Simulation summary

crystal & symmetry & case & functional & remark & surface formation energy [J m-2] \\
\hline
MgLa$_2$Co$_2$ (010) surface & Immm & 5.7-Å-thick slab & GGA-PBEsol & - & 0.92 \\
FePt$_2$ (001) surface & I4/mmm & 5.7-Å-thick slab & HSE06 hybrid DFT & doubtful: it includes the strain energy of another functional's geometry & 1.42 \\
HfTiV$_2$N$_4$ (11-20) surface & R3m & 4.5-Å-thick slab & HSE06 hybrid DFT & doubtful: it includes the strain energy of another functional's geometry & 2.42 \\
Zr3FeN & Cmcm & (110) surface, 12.5 Å film & r2SCAN meta-GGA & - & 2.06 \\
HfV$_2$P (100) surface & Cmcm & 8.3-Å-thick slab & HSE06 hybrid DFT & doubtful: it includes the strain energy of another functional's geometry & 2.82 \\
Sc$_2$CuGe$_2$ (010) surface & C2/m & 8.1-Å-thick slab & HSE06 hybrid DFT & doubtful: it includes the strain energy of another functional's geometry & 1.68 \\
LuCrO$_4$ (110) surface & I4$_1$/amd & 7.4-Å-thick slab & MACE-MPA-0 (machine-learned potential) & - & 0.76 \\
Cd$_2$HgSSe$_2$ (100) surface & I-4m2 & 4.3-Å-thick slab & GGA-PBEsol & - & 0.26 \\
MoGe2 & P6222 & (0001) surface, 11.2 Å film & GGA-PBEsol & - & 1.60 \\
In2CuAu3Sn3 & P3m1 & (11-20) surface, 4.6 Å film & GGA-PBEsol & - & 0.64 \\
Sr$_2$Ag (001) surface & Pnma & 11.1-Å-thick slab & r2SCAN meta-GGA & - & 0.48 \\
ThZn$_4$ (100) surface & I4/mmm & 4.2-Å-thick slab & r2SCAN meta-GGA & - & 1.33 \\
BaLaS$_2$F (100) surface & P4/nmm & 8.3-Å-thick slab & GGA-PBEsol & - & 0.65 \\
Pd3Te2 & Ibam & (010) surface, 10.9 Å film & r2SCAN meta-GGA & - & 0.39 \\
Mg$_2$ScPd (110) surface & F-43m & 9.4-Å-thick slab & HSE06 hybrid DFT & doubtful: it includes the strain energy of another functional's geometry & 0.87 \\
Pd$_2$AuCu$_2$ (001) surface & C2/m & 8.6-Å-thick slab & PET-MAD-S 1.6 (machine-learned potential) & - & 1.69 \\